First-principles data

[r2SCAN+SOC] Ni2Ru4Lu5Y (I4/mmm), at a pressure of 3 GPa: D(E) averaged from about 0.4 eV below to about 0.4 eV above E_F = 0.483 states/eV per atom